First-principles data

We ran DFT (r2SCAN) on Ba3Sc2O5Se (P4/mmm) and found that its rms displacement of Ba along c at 298 K is 0.094 Å, its rms vibrational amplitude of barium in a direction perpendicular to c at 298 K is 0.086 Å, its rms displacement of Sc along c at 298 K is 0.075 Å, its rms vibrational amplitude of scandium in a direction perpendicular to c at 298 K is 0.067 Å, its rms displacement of O along c at 298 K is 0.108 Å and its rms vibrational amplitude of oxygen in a direction perpendicular to c at 298 K is 0.089 Å. When In2S5 (Cc) is calculated with r2SCAN+rVV10 and r2SCAN, the vibrational frequency with the highest IR intensity is 197 cm-1, the integrated intensity of the strongest infrared absorption band is 426 km/mol, the IR intensity summed over all modes is 1822 km/mol and the maximum polar-mode LO frequency ω_LO is 469 cm-1. When orthorhombic AgCuS3Zr (Cmcm) is calculated with DFT (r2SCAN), the hole Fröhlich coupling constant is 2.00, the hole polaron binding energy is 49 meV, the polaron mass for holes is 1.2 m_0 and the mean LO phonon frequency ω_LO is 25 meV. When MgF2 (Pa-3) is calculated with DFT (r2SCAN), the Mg–F nearest-neighbor distance is 2.02 Å.